r2SCAN predicts that C on the Si sublattice at the Σ3 (111)[1-10] symmetric tilt GB of CaF2-type NiSi2 (segregation site: most open Si, boundary area per solute atom = 0.88 nm²) (remark: not checked against measurements) has an E_seg relative to a substitutional site in bulk NiSi2 (negative if bound) of -0.05 eV. r2SCAN predicts that B substituting for Si at the coincidence interface of Si-terminated NiSi2(111) with Ti-terminated TiN(111) (solute at an Si site, 0.6 Å from the interface plane, 0.88 nm² of interface per solute atom, matching 7:12 surface unit cells, rotated 10.9°, TiN at -2.8% and -2.8% strain) (remark: not checked against measurements; an idealized interface, with no sites tried inside the TiN) has an E_seg relative to a substitutional site in bulk NiSi2 (negative if bound) of -0.86 eV. r2SCAN predicts that S substituting for Ni at the metastable form of the coincidence interface of Si-terminated NiSi2(111) with O-terminated α-quartz SiO2(0001) (one solute atom per 0.88 nm², matched at 7:4 surface cells, rotated by 19.1°, SiO2 strained by 2.4% and 2.4%) (remark: not checked against measurements; an idealized interface, with no sites tried inside the SiO2; the partner has distorted; the clean interface may be only metastable; the solute relaxes over 1 Å off that site) has a lowest segregation energy, referenced to a substitutional site in bulk NiSi2 (negative values favour segregation) of -4.10 eV. r2SCAN predicts that Si substituting for Ni at the coincidence interface of Si-terminated NiSi2(111) with Si-terminated 3C-SiC(111) (single antisite per 1.13 nm², domain-matched 9:13 in surface cells, rotated 13.9°, residual strain of 2.9% and 2.9% in the SiC) (remark: not checked against measurements; an idealized interface, with no sites tried inside the SiC) has a lowest segregation energy, referenced to a substitutional site in bulk NiSi2 (negative values favour segregation) of -0.27 eV.